Computed values

| Crystal | System | Functional | Remark | Shortest bond length Ru-H [Å] | Longest bond length Ru-H [Å] | Shortest bond length Ru-Ru [Å] | Longest bond length Ru-Ru [Å] | Bond length Ru-N (to the adsorbate) [Å] |
|---|---|---|---|---|---|---|---|---|
| Ru(0001) with 1 ML of H in fcc sites | surface Ru atom (bonded to 2 H and 9 Ru, and to N of the adsorbate; 0.1 Å above the adsorbate-free surface's top heavy atom) beside reacted NH2 (turned into NH3 (with H from the slab, on Ru)), θ = 0.99 nm⁻² | r2SCAN+rVV10 | other products may be lower | 1.92 | 1.94 | 2.65 | 2.78 | 2.26 |